Computed values

compound & system & method & remark & result \\
\hline
gaseous WF2 & - & ωB97M-V//PBE0-D3(BJ) & spin-orbit coupling is treated only roughly; a ground state's spin is unsure & energy of the quintet relative to the triplet 43.4 kJ/mol; relative energy of the broken-symmetry singlet (triplet = 0) 34.8 kJ/mol \\
rutile cell of 12 TiO$_{2}$ formula units with 2 Ti replaced with Dy and 1 O atom removed & lowest-energy configuration found, relaxed to zero stress, space group P1, parent rutile axes with a ≤ b & r²SCAN+rVV10 & this method missed its lab check; the rutile cell is partly reconstructed; the rutile cell can't hold a distortion that may lower it; the cell is polar, so this may be a frozen ferroelectric's response; undoped rutile TiO2 comes out much too soft & polar soft-mode frequency ω$_{SM}$ along a 38 cm⁻¹; polar soft-mode frequency ω$_{SM}$ along b 38 cm⁻¹; soft phonon frequency for polarization along c 93 cm⁻¹; soft-mode share of the a-axis lattice permittivity 0.10; Δε$_{soft}$/ε$_{ion}$ along b 0.22; soft-mode share of the c-axis lattice permittivity 0.13 \\